Simulation summary

an unsupported w-ZnO(0001) film (P6_3mc, 2 cation layers) (bare, faces named by its polarization as cut) was studied in r2SCAN+rVV10 (remark: not checked against measurements; the film left that phase as it relaxed, and what it became depends on the search), where its excess stress per surface in the direction of the 3.23 Å cell edge (positive values tensile) equals -3.06 N/m, its half the slab's total excess 2D stress perpendicular to the 3.23 Å lattice vector (tensile positive) equals -3.06 N/m and its magnitude of the excess stress σxy per face (x along the 3.23 Å cell edge) equals 0.00 N/m.